{"compound": "cubic TiS2", "space_group": "Fd-3m", "system": "P substituting for Ti, 1 in 16", "method": "HSE06", "remark": "doubtful: it includes the strain energy of another functional's geometry", "substitution energy E_sub [eV]": 4.59}
{"compound": "BeZnS2", "space_group": "P-4m2", "system": "Te-on-S substitution (Te(S)), site fraction 1/16", "method": "HSE06", "substitution energy E_sub [eV]": 1.60}
{"compound": "Zr7P4", "space_group": "P-1", "system": "As-on-P substitution (As(P)) (site 4 of 4), site fraction 1/16", "method": "WC", "remark": "doubtful: it includes the strain energy of another functional's geometry", "substitution energy E_sub [eV]": 0.60}
{"compound": "Ti2AgAl3", "space_group": "R-3m", "system": "Hg substituting for Al, 1 in 12", "method": "SevenNet-l3i5 (machine-learned potential)", "substitution energy E_sub [eV]": 0.74}
{"compound": "LiMnPO4", "space_group": "Cmcm", "system": "Fe substituting for Mn, 1 in 4", "method": "r2SCAN", "remark": "not the ground state; doubtful: it includes the strain energy of another functional's geometry", "substitution energy E_sub [eV]": 1.43}
{"compound": "Mg3Au2Ag2", "space_group": "C2/m", "system": "Ca-on-Mg substitution (Ca(Mg)) (next to 2 Ag, 6 Au and 6 Mg), site fraction 1/12", "method": "r2SCAN", "substitution energy E_sub [eV]": 0.07}
{"compound": "Sc7Co2Se2", "space_group": "Imm2", "system": "vanadium-on-Sc substitution (next to 3 Se), site fraction 1/21", "method": "HSE06", "remark": "doubtful: it includes the strain energy of another functional's geometry", "substitution energy E_sub [eV]": -1.01}
{"compound": "β-MoGe2", "space_group": "I4/mmm", "system": "Sn substituting for Ge, 1 in 18", "method": "r2SCAN+SOC", "remark": "doubtful: it includes the strain energy of another functional's geometry", "substitution energy E_sub [eV]": 0.80}
{"compound": "Pt2B", "space_group": "P63/mmc", "system": "Cl substituting for B, 1 in 8", "method": "r2SCAN+D3(BJ)", "substitution energy E_sub [eV]": 3.56}
{"compound": "B2 VRu", "space_group": "Pm-3m", "system": "Sb substituting for V, 1 in 16", "method": "PBEsol", "substitution energy E_sub [eV]": 0.54}
{"compound": "wolframite-type scandium orthotantalate", "system": "Al-on-Ta substitution (Al(Ta)), site fraction 1/4", "method": "WC", "remark": "doubtful: it includes the strain energy of another functional's geometry", "substitution energy E_sub [eV]": 5.61}
{"compound": "Cu2ZnSnS4", "space_group": "I-42m", "system": "Hf substituting for Sn, 1 in 4", "method": "r2SCAN-L", "remark": "doubtful: it includes the strain energy of another functional's geometry", "substitution energy E_sub [eV]": -2.90}